Experimentally, La2O3 (C-form, Ia-3) has an optical gap of 5.6 eV (film, onset of strong absorption, UV absorption edge). Calculations on cubic La2O3 (Ia-3, No. 206) with DFT-HSE06 yield a theoretical band gap of 5.0 eV. Calculations on huntite (C4CaMg3O12) with DD-r2SCANH yield a theoretical band gap of 9.7 eV. With DFT-HSE06, we obtain for MgP2Sn (P41212, No. 92) a theoretical band gap of 1.9 eV. Calculations on HfMoNb4Ti2 (R-3m, No. 166) with DFT-PBEsol yield a theoretical band gap of 0.0 eV. With DFT-r2SCAN, we obtain for CrCuFKO4 (Pna21, No. 33) a theoretical band gap of 0.7 eV. Experimentally, CSi (4H, P63mc) has a band gap of 3.25 eV (300 K). With DFT-HSE06, we obtain for 27R-CSi a theoretical band gap of 2.9 eV.